Computed values

## tantalum(IV) fluoride [I4/mmm, tetragonal]
r2SCAN+rVV10 results
density of states within about 0.2 eV of the Fermi energy: 0.420 states/eV per atom
polycrystalline shear modulus in the Voigt-Reuss-Hill approximation: 37.93 GPa
E_Hill: 93.91 GPa
elastic constant C11: 334.0 GPa
elastic constant C12: 22.53 GPa
elastic constant C13: -1.61 GPa